Simulation summary

When CoPdSi [P-62m] (no spin) is calculated with GGA-PBEsol, the atomic volume is 12 Å3/atom.

When BaAgAs [P6_3/mmc] is calculated with SCAN (remark: doubtful: it includes the strain energy of another functional's geometry), the ΔE_f is -0.9 eV per atom.

When zirconium carbide (ZrC) [P6_3mc] (ε_biax = -3% in the (0001) plane) is calculated with PET-MAD-S 1.6 (machine-learned potential), the energy difference ΔE with respect to the unstrained lattice is 17.50 meV per atom and the mean in-plane stress σ_∥ (positive = tensile) is -6.280 GPa.

When HgZnSSe [P3m1] is calculated with GGA-PBE, the ΔE_f is -0.5 eV per atom.

When a free-standing 2D crystal of ordered Ge0.5Sn0.5Se2 (cell parameters taken from ZrSnSe4) is calculated with DFT-LDA, the E_vac − E_CBM is 6.0 eV.

We ran r²SCAN on niobium trialuminide (NbAl3) [I4/mmm] and found that its ΔE_f is -0.4 eV per atom.

We ran GGA-PBEsol on Bi2FeNiO6 [R3] (+1.5% uniaxial strain along [0001]) and found that its mean density of states in a window of roughly ±0.2 eV centred on E_F is 0.491 states/eV per atom, its spin polarisation near the Fermi level is -97.28 %, its maximum atom-resolved spin moment is 1.976 μB, its energy difference ΔE with respect to the unstrained lattice is 0.792 meV per atom and its uniaxial tensile stress (negative in compression) is 1.721 GPa.

We ran r²SCAN on ordered Sc0.5Al0.5N [P3m1] (10 GPa) (remark: without LO-TO splitting) and found that its highest-frequency Γ mode without LO–TO splitting is 723 cm^-1.